Ca<sub>2</sub>LaAgCu<sub>2</sub>O<sub>6</sub> in P4/mmm by DFT-r2SCAN => reflectivity difference ΔR between polarisations at λ = 633 nm 18 points, imaginary part of the interband dielectric function averaged over 800–2500 nm 0.5, ⟨σ<sub>abs</sub>⟩/V over the 700–1350 nm band for a small sphere in H₂O 30.6 μm² per μm³, ⟨σ<sub>abs</sub>⟩/V over the 400–700 nm band for a small sphere in H₂O 11.2 μm² per μm³
Cs4Te2Se3S in Pm by r2SCAN+rVV10 => formation energy from the elements -1.02 eV atom⁻¹
MoTe<sub>2</sub> in P6<sub>3</sub>/mmc by AMSET without the carriers' screening of phonons (r2SCAN's bands fitted to HSE06's, with spin-orbit coupling) => POP share of the total hole scattering rate at 600 K (pure crystal) 48 %, thermoelectric power factor (PF) anisotropy ratio, best/worst axis, with hole doping optimized for the best axis (AMSET, T = 600 K) 7.6, peak thermoelectric power factor (PF) for holes along the most favorable axis calculated with AMSET at 600 K 169.3 μW/(cm K²), AMSET electrical conductivity at 600 K for a hole concentration of 10¹⁹ cm⁻³ 30 S/cm, μ<sub>h</sub> (p = 10¹⁹ cm⁻³, 600 K, AMSET) 19 cm² V⁻¹ s⁻¹
Fe<sub>2</sub>CoPd in Fm-3m by G₀W₀@PBEsol => G0W0/PBEsol hot-electron lifetime at 2 eV 1.6 fs, electron inelastic mean free path at 2 eV (G0W0 on top of PBEsol) 1.4 nm, electron inelastic mean free path at 5 eV (G0W0 on top of PBEsol) 1.1 nm, hole lifetime at 2 eV (G0W0 on PBEsol) 3.4 fs, hole inelastic mean free path at 2 eV (G0W0 on top of PBEsol) 0.6 nm, λ<sub>maj</sub>/λ<sub>min</sub> for 2 eV electrons (G0W0/PBEsol) 19.6
K2Li2Ba4Ag4Po3Te9 in Imm2 by r2SCAN+rVV10 => formation energy from the elements -1.08 eV atom⁻¹
trigonal ZnB4N4 in No. 164 by r2SCAN+rVV10, for the best-conducting or the mean polarisation => ħω at interband Im ε = 1 (best-conducting or mean polarization) 2.11 eV, ħω_p of the lowest plasmon (most conductive polarisation or polarisation average) 1.60 eV
wayneburnhamite (Ca<sub>2</sub>Pb<sub>3</sub>Si<sub>3</sub>O<sub>11</sub>) by DFT-HSE06 => calculated direct gap E<sub>g</sub>^dir 4.18 eV, calculated band gap with SOC 4.08 eV
ordered Ga<sub>0.5</sub>Al<sub>0.5</sub>F<sub>3</sub> in R-3 by DFT-HSE06 => calculated direct gap E<sub>g</sub>^dir 8.93 eV, calculated band gap with SOC 8.91 eV
Ni<sub>2</sub>Al<sub>2</sub>GeSi in Pnma by DFT-r2SCAN => magnetization M 0.00 μ_B/atom
Cs<sub>3</sub>AsTe<sub>3</sub> in C2/c by r2SCAN+rVV10 => K<sub>0</sub> 13 GPa
Cu<sub>3</sub>AlGeS<sub>5</sub> in P2<sub>1</sub> by DFT-r2SCAN => density 4.08 g/cm^3, energy above the convex hull of competing phases 38 meV atom⁻¹, E<sub>coh</sub> 3.99 eV atom⁻¹
CuRhO2 in R-3m, temperature: 300 by Boltzmann equation in PET-MAD, on a structure that the potential relaxed and DFT didn't => coherence fraction κ<sub>C</sub>/κ<sub>L</sub> at room temperature (MLIP, BTE) 0.20 %, relative weight of the four-phonon channel in the scattering of phonons that carry heat, from MLIP-based Boltzmann transport at room temperature 23.3 %, κ-weighted median phonon MFP (MLIP, BTE, 300 K) 60.3 nm, κ<sub>lat</sub> (a axis, 300 K, MLIP-BTE) 51.80 W/(m·K), BTE-calculated LTC along the b axis at room temperature using a machine-learning force field (MLFF) 51.80 W/(m·K), c-axis phonon thermal conductivity κ<sub>ph</sub> at room temperature (Boltzmann transport equation, MLFF) 54.04 W/(m·K)
Zr<sub>3</sub>CuO in Cmcm by r2SCAN with the coupling to phonons => Sommerfeld coefficient γ (r2SCAN, SOC-corrected where applicable) 15.02 mJ/(mol K²)
Ag<sub>2</sub>ZnSiTe<sub>4</sub> in I-4 by r2SCAN with the gap of HSE06, with independent particles => maximum principal index of refraction at λ = 1550 nm 3.00
Na<sub>3</sub>LiMg<sub>4</sub>Al<sub>2</sub>(PO<sub>4</sub>)<sub>6</sub> in Cc by DFT-r2SCAN => density 3.39 g/cm^3, E<sub>coh</sub> 5.40 eV atom⁻¹
ordered InAs<sub>0.5</sub>P<sub>0.5</sub> in I-42d, temperature: 600 by DFT-r2SCAN => largest eigenvalue of κ<sub>lat</sub> (r2SCAN, phonon BTE, T = 600 K) 14.99 W/(m·K), average LTC at 600 K excluding isotope scattering, from r2SCAN Boltzmann transport calculations 14.97 W/(m·K), relative weight of four-phonon processes in the scattering of heat-conducting phonons at 600 K (r2SCAN Boltzmann transport) 41.7 %, phonon MFP at 50% of cumulative κ<sub>L</sub> at 600 K from the Boltzmann transport equation with r2SCAN 437.9 nm, r2SCAN-BTE κ<sub>l</sub> ∥ a at 600 K 14.94 W/(m·K), component of the lattice thermal conductivity tensor along b at 600 K (DFT-r2SCAN, BTE) 14.94 W/(m·K)
InBO<sub>2</sub> in P-6m2 by r2SCAN+rVV10 with independent particles and HSE06's gap, where absorption reaches 1 per μm (remark: by direct transitions alone, 0.60 eV above the indirect gap) => photon energy at which the absorption coefficient reaches 1 μm⁻¹ 1.52 eV
cinnabar-type HgO by r2SCAN+D4 => formation energy from the elements -0.43 eV atom⁻¹ [measured: formation enthalpy -90.5 kJ/mol (yellow, hexagonal)]
orthorhombic As2CsCuPt9Si in #38 by phonons alone in r2SCAN, at 300 K => r2SCAN electron mean free path at room temperature 3.9 nm
Ag3Au3Ge4Si6P12 in R3m by DFT-r2SCAN => calculated energy band gap 0.58 eV
BeAlB in F-43m by DFT-r2SCAN => K<sub>0</sub> 146 GPa
Zn<sub>3</sub>TeS<sub>2</sub> in Cmc2<sub>1</sub> by r2SCAN+rVV10 => K<sub>0</sub> 69 GPa
Cd3PI2 in P-3m1 by r2SCAN+rVV10 => density 5.15 g/cm^3, energy above the convex hull of competing phases 80 meV atom⁻¹, E<sub>coh</sub> 2.08 eV atom⁻¹
AgAl5 in P63/mmc by r2SCAN, from the optical spectrum => plasma frequency of the Drude term 8.03 eV
Ag<sub>2</sub>HgSiTe<sub>4</sub> in Pmn2<sub>1</sub>, temperature: 300 by Boltzmann equation in PET-MAD, on a structure that the potential relaxed and DFT didn't => average lattice thermal conductivity at room temperature from the Boltzmann transport equation with a machine-learned potential 0.67 W/(m·K), κ<sub>ph</sub> at room temperature along the most thermally conductive direction, from the BTE using a machine learning potential (MLP) 0.76 W/(m·K), smallest eigenvalue of κ<sub>lat</sub> (ML potential, phonon BTE, T = 300 K) 0.56 W/(m·K), ratio of maximum to minimum directional lattice thermal conductivity at room temperature from the Boltzmann transport equation with a machine learning interatomic potential 1.36, mean lattice contribution to the thermal conductivity at room temperature with all elements monoisotopic (Boltzmann equation, machine-learnt potential) 0.68 W/(m·K), mean relative phonon linewidth at room temperature (BTE, machine-learning potential) 5.80 %
Mo<sub>5</sub>P<sub>4</sub>Te<sub>2</sub> in R3m by r2SCAN+D4 => magnetization M 0.00 μ_B/atom
C15 CuBe<sub>2</sub>, spin-orbit: if heavy by DFT-r2SCAN => phonon-limited resistivity at room temperature along the most conductive direction (r2SCAN, with any spin-orbit correction) 4.77 μΩ cm, resistivity along the most resistive direction divided by that along the least resistive (r²SCAN, any spin-orbit correction included) 1.00, phonon-limited resistivity at 77 K from the Ziman formula (r2SCAN, including any spin-orbit correction) 0.31 μΩ cm, temperature coefficient of the phonon-limited resistivity at room temperature (r2SCAN, with any spin-orbit correction) 0.484 % per K, Drude momentum relaxation time of electrons at room temperature in r2SCAN, with any spin-orbit coupling correction included 29.6 fs, Drude plasma frequency from r2SCAN, SOC-corrected where applicable 5.89 eV
Au<sub>3</sub>Cr<sub>7</sub>O<sub>12</sub> in P6<sub>3</sub>/mcm, carriers: holes by DFT-HSE06 (remark: or more, without spin-orbit coupling) => HSE06-calculated hole mass m<sub>h</sub> along the highest-mass direction 50 m₀
orthorhombic CHOF3 in No. 36 by BSE on r2SCAN => carbon K-edge XANES linear dichroic signal 29.20 Mb, redshift of the first carbon K-edge peak from the conduction band onset by the Bethe-Salpeter equation 5.2 eV
B2 RhAl in Pm-3m, spin-orbit: if heavy by DFT-r2SCAN => phonon-limited resistivity at room temperature along the most conductive direction (r2SCAN, with any spin-orbit correction) 4.19 μΩ cm, resistivity along the most resistive direction divided by that along the least resistive (r²SCAN, any spin-orbit correction included) 1.00, phonon-limited resistivity at 77 K from the Ziman formula (r2SCAN, including any spin-orbit correction) 0.48 μΩ cm, temperature coefficient of the phonon-limited resistivity at room temperature (r2SCAN, with any spin-orbit correction) 0.392 % per K, Drude momentum relaxation time of electrons at room temperature in r2SCAN, with any spin-orbit coupling correction included 47.3 fs, Drude plasma frequency from r2SCAN, SOC-corrected where applicable 4.97 eV
TiTaW<sub>2</sub>C<sub>4</sub> in R-3m by DFT-r2SCAN => formation energy from the elements -0.35 eV atom⁻¹
Cs<sub>2</sub>(NO<sub>3</sub>)Br in Imm2 by rev-vdW-DF2 => density 3.92 g/cm^3, energy above the convex hull of competing phases 24 meV atom⁻¹